Computed values

Crystal; Space group; Case; Method; Remark; Result; experiment
BaGa(BO3)F2; P63/m; -; r²SCAN; -; "volumetric mass density 5.07 g/cm^3; formation energy ΔEcp relative to the most competing phases -21 meV/atom; cohesive energy Ec 5.69 eV per atom"; -
Cd4TeS3; I-42m; -; r²SCAN+rVV10; -; "volumetric mass density 5.15 g/cm^3; formation energy ΔEcp relative to the most competing phases 23 meV/atom; cohesive energy Ec 2.83 eV per atom"; -
ScCl3; P-31m; -; r²SCAN; -; E_form -2.44 eV per atom; ScCl3 (R-3): formation enthalpy -919 kJ/mol
Na3BiNi2O6; C2/m; -; r²SCAN+U; -; average volume per atom 11.3 Å³ per atom; -
orthorhombic ordered CdSe₀.₈S₀.₂; Cmc2₁, orthorhombic; -; r²SCAN+rVV10; -; "shear modulus μ 14 GPa; E 40 GPa"; -
rhombohedral Sc₃SbO₆; R3̄, rhombohedral; -; r²SCAN; -; E_form -3.02 eV per atom; -
wurtz-stannite Cu₂HgSiS₄; -; -; r²SCAN; -; E_form -0.49 eV per atom; -
trigonal Bi₄GeS₇; P3̄m1, trigonal; Nb-for-Bi substitution (NbBi); the study of a defect in HSE06 (in r²SCAN+rVV10's lattice); -; HSE06 ionization energy of the deepest defect level, measured from the nearer band edge 0.01 eV; -
hexagonal Nd₂ZnSi₃; P6/mmm, hexagonal; N in an interstitial position (Nᵢ); r²SCAN; 4f moments left out; "E_bind (single N interstitial) -0.31 eV; relaxation volume of one N interstitial 15.6 Å3; ΔM_tot of the cell on adding one N atom 0.00 μ_B"; -
cubic Ti₆ZnSn(210) surface; Pm3̄, cubic; -; r²SCAN; -; WF 4.00 eV; -
monoclinic ZrSeS₂; P2₁/m, monoclinic; -; optB86b-vdW; -; exfoliation energy 22.5 meV Å⁻²; -
Ag2SnSe3; Cmc21; (010) surface; r²SCAN; perhaps lowered by a distortion; γ_surf 0.23 J/m²; -
hexagonal AlHf₄N₃; P6₃/mmc, hexagonal; -; r²SCAN+rVV10; -; calculated band gap Eg 0.00 eV; -
monoclinic CrTi₃Te₈; C2/m, monoclinic; -; r²SCAN+rVV10; -; exfoliation energy 21.8 meV Å⁻²; -
triclinic AuHf₇O₁₆; P1, triclinic; -; HSE06; -; calculated band gap Eg 1.83 eV; -
monoclinic SmMoO₄F; P2₁/c, monoclinic; -; HSE06; 4f moments left out; magnetic moment 0.00 μ_B/atom; -
hexagonal ThHg₂(101̄2) surface; P6₃/mmc, hexagonal; -; r²SCAN; on (10−12), N next to Th, H to Hg and Th; "kinetic barrier to dissociation of surface-bound NH₃ with the r2SCAN meta-GGA 0.91 eV; NH₃ dissociated-state energy with the fragments next to each other (r2SCAN meta-GGA) -1.35 eV; ETS for NH₃ dissociation in r2SCAN -0.258 eV"; -
monoclinic K₈NaAg₇Bi₈Cl₄₀; C2, monoclinic; -; HSEsol; -; calculated band gap Eg 3.61 eV; -
SrSnS3; Pnma; (001) surface; r²SCAN+rVV10; -; ionization potential 6.60 eV; -
triclinic Cd₁₆Zn₇SnSe₁₆S₈; P1, triclinic; no spin; HSEsol; -; E_form -0.75 eV per atom; -
trigonal Ni₅Ga₆; P3̄m1, trigonal; -; r²SCAN; -; incompressibility 158 GPa; -
tetragonal ordered Hg₀.₅Zn₀.₅GeAs₂(103) surface; I4̄, tetragonal; -; r²SCAN; -; γ_surf 0.63 J/m²; -
monoclinic LaGeS₃; P2₁/c, monoclinic; -; r²SCAN+rVV10; -; E_form -1.47 eV per atom; -
Ag2CdSnTe4; I-4; no spin; HSE06+D3; -; average volume per atom 32.2 Å³ per atom; -
Te4O9; R-3; -; HSE06+D3; -; E_form -0.97 eV per atom; -
orthorhombic Ag₃AuTa₁₂O₃₂; P222, orthorhombic; -; HSE06; -; magnetic moment 0.00 μ_B/atom; -
langasite-type Sr₃Fe₃TaSi₂O₁₄; -; -; PBE0; -; E_form -2.71 eV per atom; -
InIr2O6; P21/m; interstitial He; r²SCAN; -; "E_bind (single He interstitial) -1.22 eV; relaxation volume of one He interstitial 4.0 Å3; ΔM_tot of the cell on adding one He atom 0.00 μ_B"; -
tetragonal HfSiAs; P4/nmm, tetragonal; -; r²SCAN; with most of the surface rearranged; "particle elongation (Gibbs–Wulff construction) 1; flatness of the equilibrium crystal shape 1.59; proportion of the equilibrium particle surface occupied by the dominant facet type 34.7 %; area-averaged γ of the equilibrium crystal shape (ECS) 1.20 J/m²; formation energy of a 5 nm nanoparticle -0.571 eV per atom; sphericity of the Wulff shape 0.90"; -
tetragonal BaCuTe₂(113) surface; P4/nmm, tetragonal; -; r²SCAN+rVV10; -; WF 4.61 eV; -
orthorhombic Ca₃Zr₂O₇(111) surface; Cmcm, orthorhombic; -; r²SCAN+rVV10; -; γ_surf 1.32 J/m²; -
hexagonal Zn₁₈TaW₁₇N₃₆; P6̄m2, hexagonal; -; r²SCAN; -; E_form -0.43 eV per atom; -